First-principles data

At the r2SCAN meta-GGA level, Co2La3Y2 in C2/m shows a mean atomic volume of 28.1 Å³/atom.

According to r2SCAN meta-GGA, HgO6PbTe in P-31c has a mean atomic volume of 13.8 Å³/atom.